BiTiS2 (P2/c)
functional: r2SCAN
partial DOS of Bi 6s states at E_F per eV and Bi atom: 0.029
partial DOS of Bi 6p states at E_F per eV and Bi atom: 0.55
partial DOS of Ti 3d states at E_F per eV and Ti atom: 1.31
partial DOS of S 3p states at E_F per eV and S atom: 0.11